Simulation summary

Si: the Si(001) surface with 2 As, 1 P and 1 H added, structure 6b48cc
functional: PBEsol
energy relative to the starting structure: 0.57 eV